Within r2SCAN+rVV10 shifted to the HSE06 gap, monoclinic GaTe (C2/m) is found to have a n$_b$(589 nm) of 3.44, a n (λ = 589 nm, E at 3° to c) of 3.44 and a refractive index (589 nm, nearly ⊥ bc plane) of 3.58. RbSc$_5$Se$_8$ (C2/m, No. 12) was studied in r2SCAN+rVV10 shifted to the HSE06 gap, where its n (λ = 589 nm, E at 14° to c) equals 2.90, its refractive index at 589 nm for light polarized at 28° to a equals 3.01 and its n$_b$(589 nm) equals 3.12. KCu$_2$InCl$_8$ (P$\bar{1}$, No. 2) was studied in r2SCAN+rVV10 shifted to the HSE06 gap, where its refractive index at 589 nm for light polarized at 16° to a equals 1.68, its n (λ = 589 nm, E at 16° to c) equals 1.87 and its principal refractive index at 589 nm (28° from b) equals 1.92. Within r2SCAN+rVV10 shifted to the HSE06 gap, C21H15BrN2S (P-1) is found to have a refractive index at 589 nm for light polarized at 20° to a of 1.77, a principal refractive index at 589 nm (23° from b) of 1.99 and a n (λ = 589 nm, E at 27° to c) of 2.45. C$_{13}$H$_{14}$O$_3$ (P$\bar{1}$, No. 2) was studied in r2SCAN+rVV10 shifted to the HSE06 gap, where its refractive index at 589 nm for light polarized at 41° to a equals 1.62, its n(589 nm, E nearly ⊥ ac) equals 1.80 and its n (λ = 589 nm, E at 44° to c) equals 1.89. Na$_2$Cr$_3$NbSe$_8$ (P2/m, No. 10) was studied in r2SCAN shifted to the HSE06 gap, where its refractive index at 589 nm for light polarized at 13° to a equals 2.94, its n (λ = 589 nm, E at 12° to c) equals 2.89 and its n$_b$(589 nm) equals 3.11. SbI$_5$Cl$_6$ (P$\bar{1}$, No. 2) was studied in r2SCAN+rVV10 shifted to the HSE06 gap, where its n (λ = 589 nm, E at 27° to c) equals 1.92, its principal refractive index at 589 nm (37° from b) equals 2.53 and its refractive index at 589 nm for light polarized at 30° to a equals 2.86. Within r2SCAN shifted to the HSE06 gap, Sr3Ga3Ge2NbO14 (P321) is found to have a RI at 589 nm (polarization ⊥ c) of 1.83 and a refractive index along the c axis at 589 nm of 1.90.